MACE-MPA-0 (machine-learned potential) run on Ir2Te [P6_3/mmc] (remark: doubtful: it relaxed to a cell whose proportions differ from the given one's by over 8%) finished: incompressibility = 150 GPa
MACE-MPA-0 (machine-learned potential) run on Hg2Pd3 [C2/m] finished: incompressibility = 113 GPa
DFT-HSE06 run on SrCa2Si [P4/mmm] finished: incompressibility = 23 GPa
DFT-r2SCAN run on Si2SeS3 [C2] finished: incompressibility = 29 GPa
DFT-PBEsol run on Mg3RhCu2 [P4/mmm] finished: incompressibility = 89 GPa
DFT-PBEsol run on BaZrAs2O8 [P-3m1] finished: incompressibility = 62 GPa
SevenNet-0 (machine-learned potential) run on La2ZnIn3 [Cm] finished: incompressibility = 43 GPa
DFT-PBEsol run on GdSiO [C2/m] finished: incompressibility = 107 GPa
DFT-PBEsol run on CaOs2As2 [I4/mmm] finished: incompressibility = 120 GPa
SevenNet-0 (machine-learned potential) run on LuWF6 [Fm-3m] finished: incompressibility = 77 GPa
PET-OMat-S (machine-learned potential) run on AgAl2AsSe2 [I-4m2] finished: incompressibility = 55 GPa
DFT-PBEsol run on Ga3AlBSb5 [Imm2] finished: incompressibility = 59 GPa